{"formula": "Si substituting for Sc at the Σ5 (210)[001] symmetric tilt grain boundary in L12 Al3Sc", "case": "one solute atom per 1.12 nm²", "xc": "RPBE", "remark": "not checked against measurements; the solute relaxes over 1 Å off that site", "minimum segregation energy over all sites, relative to a substitutional site in bulk Al3Sc (negative if bound) [eV]": -1.05}